Simulation summary

| Crystal | Symmetry | Case | Method | Result |
|---|---|---|---|---|
| Co2ZnSn4 | No. 166 | (10-11) surface plane, 10.8 Å film | DFT-PBEsol | electronic density of states near the Fermi level (within about 0.2 eV) 0.725 states/eV per atom |
| NbRh8 | No. 139 | (001) surface plane, 5.7 Å film | DFT-HSE06 | electronic density of states near the Fermi level (within about 0.2 eV) 1.155 states/eV per atom |
| La6IrSn2 | No. 189 | - | DFT-PBEsol | electronic density of states near the Fermi level (within about 0.2 eV) 1.264 states/eV per atom; G_VRH 19.06 GPa; VRH Young's modulus 51.17 GPa; stiffness matrix element C11 78.04 GPa; stiffness matrix element C12 45.93 GPa; stiffness matrix element C13 42.99 GPa |
| Ti2In2N | No. 166 | (10-11) surface plane, 8.1 Å film | DFT-PBEsol | electronic density of states near the Fermi level (within about 0.2 eV) 0.725 states/eV per atom |
| Ca6Pd2Ge | No. 189 | (10-10) surface plane, 20.1 Å film | r²SCAN+SOC | electronic density of states near the Fermi level (within about 0.2 eV) 0.681 states/eV per atom |
| VRh2Pt | Ama2 | (100) surface, 8.6 Å film | DFT-HSE06 | electronic density of states near the Fermi level (within about 0.2 eV) 0.614 states/eV per atom |
| Y3PtIn3Sn2 | No. 189 | - | optPBE-vdW | electronic density of states near the Fermi level (within about 0.2 eV) 0.584 states/eV per atom |
| Ta5Nb4Pt | - | (110) film, about 9 Å thick ({110} on the underlying cubic axes), with V for the outermost Nb | BEEF-vdW | electronic density of states near the Fermi level (within about 0.2 eV) 1.227 states/eV per atom |